DFT results

With PBEsol, we obtain for Sn3O4 in Pbam a min. optical phonon freq. at Γ (imag. as negative) of 56.24 cm^-1, a lattice thermal conductivity (κ_xx + κ_yy + κ_zz)/3 at room temperature of 4.338 W m⁻¹ K⁻¹ and an average lattice thermal conductivity of the isotopically pure crystal at room temperature of 4.388 W m⁻¹ K⁻¹. Calculations on Si4CGe3 in P3m1 with GFN1-xTB (tight binding) yield a min. optical phonon freq. at Γ (imag. as negative) of -37.62 cm^-1.